Q: What does PBEsol ΔSCF on r²SCAN+rVV10 geometries give for a Mo atom (in a molecule with no bond to the surface; bonded to 12 C) of intact adsorbed Mo(C6H6)2 on (101)-oriented α-cristobalite SiO2 with a single-silanol surface concentration of 4.9 × 10¹⁴ cm⁻² (coverage 0.61 per nm²) (remark: not checked against measurements; less sure for a transition metal in a compound)?
A: The core-level Mo 3d5/2 binding-energy shift (relative to Mo bonded to 12 C in gaseous Mo(C6H6)2) is 0.14 eV.

Task: estimate the RPBE result for diffusion of the pair of substitutional Ti and a vacancy on Ni sites along the (110) twin boundary in MnP-type NiSi (remark: not checked against measurements).
Answer: segregation energy from the same defect in bulk NiSi (negative if bound) -1.20 eV

Task: estimate the HSE06 result for a Si_Ga-Li_Ga pair in monoclinic Ga2O3 (in its lowest form at each charge) (remark: the supercell may bias an open shell's anisotropy; not checked against measurements).
Answer: change in formation energy at a hydrostatic volume change of -1.5% (charge +1, Fermi level at the valence band top) -43 meV, change in formation energy at a hydrostatic volume change of +1.5% (charge +1, Fermi level at the valence band top) 32 meV, change in formation energy at -2% biaxial strain in the (001) plane (charge +1, Fermi level at the valence band top) -18 meV, change in formation energy at +2% biaxial strain in the (001) plane (charge +1, Fermi level at the valence band top) 38 meV, change in formation energy at -1% strain under uniaxial stress along [100] (charge +1, Fermi level at the valence band top) 20 meV and change in formation energy at +1% strain under uniaxial stress along [100] (charge +1, Fermi level at the valence band top) -21 meV

Task: estimate the LAK on r²SCAN geometries result for an O atom (bonded to 2 In and 1 Ga; 3.02 Å from the defect) at an O vacancy holding two H (charge 0; as two H on metals; the missing O was bonded to 3 In and 1 Zn; nearest metals In at 2.2 Å, Zn at 2.2 Å, In at 2.3 Å, In at 2.5 Å and Ga at 3.2 Å) in amorphous indium gallium zinc oxide with an atomic ratio of In:Ga:Zn = 4:1:1 (remark: such values missed their lab check; a learned potential made the glass).
Answer: quadrupole coupling C_Q of ¹⁷O 4.27 MHz

Task: estimate the binary-encounter-Bethe (BEB) theory on G0W0 levels//ωB97X-D3(BJ) result for gaseous Sb(SiMe3)Cl2 (name: dichloro(trimethylsilyl)antimony) (remark: not checked against measurements).
Answer: total electron-impact ionization cross section at 70 eV 24.9 Å², total electron-impact ionization cross section at 100 eV 23.5 Å², total electron-impact ionization cross section at 200 eV 17.8 Å², total electron-impact ionization cross section at 500 eV 10.0 Å² and total electron-impact ionization cross section at 1000 eV 5.97 Å²

Task: estimate the r2SCAN result for vacancy-mediated silver diffusion in Pd2Si (#189) (on Pd's site, paired with a vacancy of Pd).
Answer: Bader charge of Ag (in the lowest state) 0.12 e, magnetic moment of Ag (in the lowest state) 0 μB, relaxation volume (in the lowest state) -3.6 Å³, shortest Ag-Si distance (in the lowest state) 2.68 Å and shortest Ag-Pd distance (in the lowest state) 2.78 Å

Task: estimate the RPBE on r²SCAN geometries result for In on W's site in amorphous W2C (mean over sites) (remark: not checked against measurements; a learned potential made the glass; only 1 site gave a value; sites were chosen for an easy hop of the host's atom).
Answer: binding energy to a neighbouring W vacancy (positive if they attract) -0.41 eV, barrier to hop into a neighbouring W vacancy 0.64 eV and activation energy of the vacancy hop relative to W's own (barrier difference less binding) 0.07 eV

Task: estimate the rev-vdW-DF2 with HSE06 band edges result for a F_P center in GaAl3P4 (#215) (an ordered alloy, with the pure elements as reservoirs) (remark: not checked against measurements).
Answer: formation energy with Fermi level in mid gap -1.38 eV and most stable charge with Fermi level in mid gap 0.00 e

Q: What does r2SCAN give for Zn diffusion along the Σ5 (310)[001] symmetric tilt grain boundary in bcc Mo (remark: this method missed its lab check)?
A: The migration barrier of the Zn interstitial or interstitialcy (along [001]) is 1.33 eV and the migration barrier of the Zn interstitial or interstitialcy (along [1-30]) is 1.33 eV.

Q: What does HSE06 on r²SCAN+rVV10 geometries give for α-In2Se3-type GaInS2Se monolayer, atomic planes S/Ga/Se/In/S from bottom to top (the polar form is the one with its fourfold metal below, in the reversed form with its fourfold metal above, on the polar form's lattice) (remark: not checked against measurements)?
A: The calculated band gap is 1.82 eV.

Q: What does r²SCAN on HSE06 geometries give for a Na_Ga center in GaAs (charge -1, spin 1/2, about C3v symmetry, nucleus: As with 4 Ga at 2.45 to 2.46 Å, 3.59 Å from the atom with the most spin, mean of 3 alike)?
A: The quadrupole coupling eQVzz/h of ⁷⁵As is 6.43 MHz and the net spin on the atom (in its Voronoi cell) is 0.046 electrons.

Q: What does PBEsol on r²SCAN geometries give for vacancy-mediated tantalum diffusion in MoN (#62) (on Mo's site, paired with a vacancy of Mo, axes b < c < a) (remark: not checked against measurements; the perfect host can distort, which makes this less sure; a lower path may be missing; activation energies built on it missed their lab check)?
A: The migration barrier (along [100]) is 3.28 eV, the upper bound on the migration barrier (in all three dimensions) is 3.36 eV and the top of the highest hop in which the guest moves (above the lowest guest-vacancy pair) is 2.78 eV.

Task: estimate the rev-vdW-DF2 result for the reaction CoCp2* → Co(cyclo[CCHCHCHCH])(Cp)* + H* on Co/Si-terminated CoSi(100) precovered with 3.8 I per nm² (1.56 nm² cell) (remark: this method missed its lab check on clean surfaces' barriers; the search may have missed a lower arrangement of the layer).
Answer: activation barrier from the adsorbed reactant 0.32 eV and energy of the transition state less that on the clean surface, both relative to the gas -0.70 eV

Q: What does harmonic transition-state theory on RPBE//rev-vdW-DF2 give for the reaction AlH(CH3)2* → AlH(CH3)* + CH3* on Al/Ni-terminated NiAl(110) precovered with 3.0 Me-amd per nm² (1.64 nm² cell, Me-amd: N,N'-dimethylacetamidinate) (remark: the barrier may be too high, as the path starts above the reactants' lowest state; the layer rearranges into a higher form than its reference, and a lower one may exist; the reactant is unbound in this method, so this means little)?
A: The log10 of the forward rate constant in s⁻¹ (200 °C) is 7.7, the log10 of the forward rate constant in s⁻¹ (300 °C) is 8.5 and the log10 of the forward rate constant in s⁻¹ (400 °C) is 9.0.

Task: estimate the G0W0@ωB97X-D3(BJ)//ωB97X-D3(BJ) result for gaseous GaCl2(OSiH3) (name: dichloro(siloxo)gallium) (remark: not checked against measurements).
Answer: binding energy of occupied level 8 (counted from the highest, with levels of like energy grouped) 14.6 eV, binding energy of occupied level 9 (counted from the highest, with levels of like energy grouped) 16.3 eV, binding energy of occupied level 10 (counted from the highest, with levels of like energy grouped) 18.6 eV, binding energy of occupied level 11 (counted from the highest, with levels of like energy grouped) 25.1 eV, binding energy of occupied level 12 (counted from the highest, with levels of like energy grouped) 25.6 eV and binding energy of occupied level 13 (counted from the highest, with levels of like energy grouped) 27.7 eV

Q: What does r²SCAN on r²SCAN+rVV10 geometries give for a C atom (in C2H5Zn; bonded to 2 H, C and Zn) of the adsorbed product of the step O-H* + ZnEt2 → O-ZnEt* + C2H6 on amorphous HfO2 with 6.7 OH per nm² (coverage 0.84 per nm²) (remark: one small patch, and a learned potential made the glass; the product may have lower forms)?
A: The Bader charge of C (ground state) is -0.30 e, the Bader charge of C (with the core hole, counting its charge) is -1.15 e and the adsorbate's gain of Bader electrons with the core hole (which overstates the charge transfer) is 0.18.